First-principles data

PrCu₄Al₈ in I4/mmm was studied in r2SCAN, where its absorptive part of the interband relative permittivity at 0.5 eV equals 85, its absorptive part of the interband relative permittivity at 0.75 eV equals 75, its absorptive part of the interband relative permittivity at 1 eV equals 47, its absorptive part of the interband relative permittivity at 1.25 eV equals 46, its absorptive part of the interband relative permittivity at 1.5 eV equals 36 and its absorptive part of the interband relative permittivity at 2 eV equals 31.
Sc₄RhGa₃ in Pmm2 was studied in r2SCAN, where its Vzz(Rh) equals 4.87 ×10²¹ V/m² and its rhodium electric field gradient (EFG) asymmetry parameter equals 0.66.